compound & symmetry & functional & E$_{onset}$ (direct absorption, α = 1/μm) [eV] & computed absorption threshold measured from the band-gap energy [eV] & E$_{onset}$ (direct absorption, α = 10/μm) [eV] & direct optical absorption coefficient α at λ = 589 nm [per μm] & ideal solar conversion efficiency of a 0.5 micron thick PV cell without phonon-assisted absorption [%] \\
\hline
C$_{32}$H$_{28}$Br$_{2}$N$_{8}$O$_{2}$ & P$\bar{1}$, no. 2 & r²SCAN+rVV10 shifted to the HSE06 gap & 3.57 & 0.01 & 3.58 & 0.00 & 1.0 \\